DFT results

FeZr2Si2(100) [P4/mbm], 9.2-Å-thick slab
functional: r2SCAN+rVV10
γ_surf: 2.42 J/m²

AsNbO4 [P-1], tin dopant on an arsenic site (Sn_{As}), 1 of 6 replaced
functional: r2SCAN+rVV10
net spin magnetic moment per cell: 1 Bohr magnetons

ZrHfS3Te [Pm], sheet, 1 ML
functional: r2SCAN+D3(BJ)
formation energy from the elements: -1.58 eV/atom

ordered Ba0.5Ca0.5As(11-20) [P-6m2], 9.5-Å-thick slab
functional: LDA
work function: 2.84 eV

PtRu [C2/m], nickel dopant on a platinum site (Ni_{Pt}), 1 of 18 replaced
functional: BEEF-vdW
remark: doubtful: it includes the strain energy of another functional's geometry
ΔE_sub: 0.05 eV

CuScSrTe3(110) [Cmcm], 8.0-Å-thick slab
functional: PBEsol
electron affinity χ: 3.54 eV

PdTa [P4/mmm]
functional: WC
elastic-constant Debye temperature TD: 304.1 K

Zr3S [P1], neutral interstitial sulfur (S_{i}), supercell of 32 atoms
functional: HSE06
DOS within ~0.4 eV of EF: 0.566 states/eV per atom